Computed values

- delafossite YCuO2 (space group R-3m), gap: HSE06, wavelength: 589, thickness: 500: r2SCAN with independent particles and HSE06's gap, at 589 nm refractive index at 589 nm, if that lies below the direct gap 2.13, birefringence at 589 nm, if that lies below the direct gap 0.182
- CH2Br2: VASP (PBE-MBD) lattice energy 41.0 kJ/mol
- TlCdGaS4 (space group I-4): r2SCAN+rVV10 volume 24.8 Å³ per atom
- Hg2PCl2 (space group P21/c): r2SCAN net magnetic moment 0.00 μB per atom
- CaGeCl4 (space group C2/m): vdW-DF-cx formation energy -1.74 eV per atom
- TaCoGe (space group F-43m), (110) surface: r2SCAN+rVV10 semilocal ionisation energy 5.04 eV, semilocal electron affinity 3.65 eV
- Al3As2P (space group Cmc21): r2SCAN volume 22.1 Å³ per atom
- Ho3Ir (space group Pnma): r2SCAN formation energy -0.67 eV per atom